First-principles data

* BaAc2Tl3 (P4/mmm, #123): DFT (r2SCAN) energy of formation -0.49 eV/atom
* Sc4AgGa12 (Im-3m, #229): DFT (r2SCAN) energy of formation -0.43 eV/atom
* Na3CrH6 (R-3, #148): DFT (r2SCAN) energy of formation -0.26 eV/atom
* C3H10N2O5 (Pna2_1, #33): r2SCAN+rVV10 energy of formation -0.78 eV/atom
* V2Cr8Fe (C2/m): DFT (r2SCAN) energy of formation 0.07 eV/atom
* Hf3Co2 (C2/m): DFT (r2SCAN) energy of formation -0.23 eV/atom
* K3Ti(O2)2F3 (Cmcm): DFT (r2SCAN) energy of formation -2.46 eV/atom
* Y3MgAg (Cmcm, #63): DFT (r2SCAN) energy of formation -0.12 eV/atom
* SrPd2AsP (I4/mmm): DFT (r2SCAN) energy of formation -0.86 eV/atom
* K2GaB5O10·4H2O (C222_1, #20): DFT (r2SCAN) energy of formation -1.92 eV/atom
* Y2RhIrGa (Imm2, #44): DFT (r2SCAN) energy of formation -0.94 eV/atom
* SrPd2Ag4 (I4/mmm, #139): DFT (r2SCAN) energy of formation -0.23 eV/atom
* La2CuGe2 (C2/m, #12): DFT (r2SCAN) energy of formation -0.79 eV/atom
* Ca3Au2Ge3 (Cmcm): DFT (r2SCAN) energy of formation -0.75 eV/atom
* Cs4HSeCl (I4mm, #107): r2SCAN+rVV10 energy of formation -1.26 eV/atom
* Zr2ZnAl3 (P63/mmc): DFT (r2SCAN) energy of formation -0.56 eV/atom